Calculated properties

Formula  Space group  Case  Method  Remark  Result
ReOCl4  I4  -  r2SCAN+rVV10  -  lattice constant a 8.347 angstrom; cell length c 3.980 angstrom
YIr4Ga6  -  (001)-cut slab, ~9 Å thick, indexed on the ordered crystal's axes, outermost Ga replaced by Ge  GGA-PBEsol  -  average nearest-neighbor distance 2.501 angstrom; thickness d from the bottommost to the topmost atom 8.249 angstrom; distance from a substituent to the closest unsubstituted atom of the slab 2.546 angstrom
B4PAs2Sb  Pmm2  Si dopant on a P site, substituted fraction x = 1/8  HSE  -  substitution energy 1.32 eV
SrCaN4  C2  Ba substituting for Ca, 25% Ba  r²SCAN  -  lattice constant a 6.599 angstrom; b 4.118 angstrom; cell length c 6.757 angstrom; average distance from the dopant site to its 10 nearest neighbors 2.779 angstrom; ΔV/V (per-atom volumes) 5.835 %
CaIn3Bi2  C2/c  -  WC  -  density of states within about 0.4 eV of the Fermi energy 0.407 states/eV per atom
Ag4CuIn  Amm2  (010) surface, 4.4 Å thick film  r²SCAN  -  γ_surf 0.96 J m-2
AlB2-type ScB2  P6/mmm  Ba substituting for Sc, 1 in 8  AM05  -  density of states within about 0.4 eV of the Fermi energy 0.371 states/eV per atom
stannite Cu2HgSnSe4  I-42m  Rh dopant on a Cu site, substituted fraction x = 1/8  r²SCAN  -  lattice constant a 5.874 angstrom; cell length c 11.52 angstrom; average distance from the dopant site to its 4 nearest neighbors 2.433 angstrom; ΔV/V (per-atom volumes) 0.641 %
FeZrBr6  C2/m  S dopant on a Br site (site 2 of 2), substituted fraction x = 1/24  DD-r2SCANH  doubtful  theoretical widest gap in the density of states around EF 1.759 eV
NbSi  P213  -  r²SCAN  -  lattice constant a 5.044 angstrom
Sc4Pd2HgIn  C2/m  -  SevenNet-l3i5 (machine-learned potential)  -  average volume per atom 20.2 A^3/atom
Rh5Zn4Si  P4/mmm  (110) surface, 8.3 Å thick film  GGA-PBEsol  -  theoretical band gap 0.00 eV
MnFe4  R-3m  -  optPBE-vdW  -  density of states within about 0.4 eV of the Fermi energy 1.148 states/eV per atom; spin polarisation of the electronic states near the Fermi level 39.19 %; largest on-site spin moment 1.998 μB
Fe4Pt4Ni5  P-1  Ga dopant on a Ni site (next to 4 Fe and 8 Ni), substituted fraction x = 1/10  WC  -  density of states within about 0.4 eV of the Fermi energy 0.879 states/eV per atom; spin polarisation of the electronic states near the Fermi level -48.95 %; total spin magnetic moment of the cell 31.16 μB; largest on-site spin moment 2.965 μB
MnAsS4  -  neutral S-on-As antisite in a sheet, periodic cell with 36 atoms  r²SCAN  -  density of states within about 0.4 eV of the Fermi energy 0.177 states/eV per atom; spin polarisation of the electronic states near the Fermi level 11.36 %; total spin magnetic moment of the cell 13.9 μB; largest on-site spin moment 2.810 μB
SrY2F8  C2/m  -  DD-PBE0  -  theoretical band gap 11.91 eV